crystal & symmetry & system & theory & remark & result & measured \\
\hline
Pt & Fm-3m & - & revPBE & doubtful & density of states within about 0.4 eV of the Fermi level 1.585 states/eV per atom & - \\
Ti3V2Ge3 & P63/mcm & W substituting for V, 1 in 8 & PBE & - & substitution energy 0.82 eV & - \\
Cu$_{5}$Ni$_{2}$ & C2/m, monoclinic & (100) slab, t$_{film}$ = 4.1 Å & PBE & - & work function 4.54 eV & - \\
BiSb3O2S4 & - & sheet & PBEsol & doubtful & ionization potential 5.42 eV & - \\
CN$_{3}$Ti$_{4}$ & Pmmm, orthorhombic & - & GFN1-xTB (tight binding) & - & bulk modulus 245 GPa & - \\
2H-MoTe$_{2}$ & P6$_{3}$/mmc, hexagonal & 2D form, N = 2 layers & HSE06@PBE & - & ionization potential 4.92 eV & MoTe2 (P63/mmc): ionisation energy = 4.9 eV ((0001) face, photoemission) \\
LuNaSSe & I4$_{1}$md, tetragonal & (110) slab, t$_{film}$ = 11.9 Å & vdW-DF-cx & - & electron affinity 2.72 eV & - \\
AuCu & P$\bar{6}$m2, hexagonal & (11$\bar{2}$0) slab, t$_{film}$ = 8.6 Å & PBEsol & - & density of states within about 0.2 eV of the Fermi level 0.342 states/eV per atom & - \\